DFT results

We ran GGA-PBEsol on Zr<sub>2</sub>Mg<sub>3</sub> (R-3m, rhombohedral) and found that its heat of formation is 0.03 eV per atom. We ran DFT-LDA on a (001)-oriented surface of AlW<sub>5</sub>Ta<sub>6</sub> (Immm, orthorhombic) (d<sub>slab</sub> = 20.5 Å) and found that its work function is 4.75 eV.